First-principles data

At the DFT-PBEsol level, CdTaVO6 (cadmium tantalum vanadium oxide) (Cm, #8) (remark: doubtful: the cell and its end members may not have kept one structure) shows an energy of mixing from CdV2O6 and CdTa2O6 in the C2/m structure of 13.58 meV/atom.